DFT results

formula  space group  case  theory  remark  result
Ga<sub>5</sub>AlPBi<sub>5</sub>  P3m1  -  r2SCAN  -  lowest q = 0 optical phonon frequency ν<sub>opt</sub> (minus sign if imaginary) 22.72 cm^-1
MoW3O12  Cm  -  PET-MAD-S 1.6 (machine-learned potential)  -  Γ-point frequency of the computational cell's topmost phonon branch 1016 cm^-1
Hf<sub>2</sub>ZnIn  P4/mmm  -  PET-MAD-S 1.6 (machine-learned potential)  -  lowest q = 0 optical phonon frequency ν<sub>opt</sub> (minus sign if imaginary) 83.26 cm^-1
CaNb<sub>2</sub>Pt<sub>2</sub>  I4/mmm  -  PBEsol+DMFT  -  computed band-gap energy 0.00 eV
In<sub>2</sub>AlP<sub>2</sub>As  P-3m1  -  PET-OMat-S (machine-learned potential)  -  lowest q = 0 optical phonon frequency ν<sub>opt</sub> (minus sign if imaginary) 62.38 cm^-1
SrAg2Ga  R-3m  -  r2SCAN  -  transverse elastic wave velocity in the polycrystal 1.862 km s⁻¹; θ<sub>D</sub> from the mean sound velocity 213.4 K
RbAlBr3Cl3  P1  -  PBEsol  -  bulk modulus 5 GPa
LiIrS<sub>2</sub>  R-3m  -  r2SCAN  doubtful: two programs disagree under PBEsol  lowest q = 0 optical phonon frequency ν<sub>opt</sub> (minus sign if imaginary) 85.56 cm^-1
KGaGeSe4  I-4  -  AK13  -  electron effective mass m* 2.75 m_0
BeHg<sub>4</sub>S<sub>5</sub>  I-4  -  r2SCAN  without LO-TO splitting  highest optical phonon frequency at Γ 482 cm^-1
In<sub>4</sub>GaSb<sub>3</sub>Te<sub>3</sub>  Pmm2  -  PET-OMat-S (machine-learned potential)  -  bulk modulus 24 GPa
MgLu<sub>2</sub>Zn  P4/mmm  on the lattice of MgLa2Zn  HSE06  -  lowest q = 0 optical phonon frequency ν<sub>opt</sub> (minus sign if imaginary) 57.37 cm^-1